Crystal & Space group & Functional & Result \\
\hline
Sr3Ir2Ge2 & Pbcm & r²SCAN & Sr-4d N(E_F) per eV per Sr atom 0.26; Ir-5d N(E_F) per eV per Ir atom 0.45; Ge-4s N(E_F) per eV per Ge atom 0.014; Ge-4p N(E_F) per eV per Ge atom 0.45 \\
LaGdH2Cl4 & P-6m2 & HSE & theoretical minimum vertical gap between the valence and conduction bands 5.32 eV \\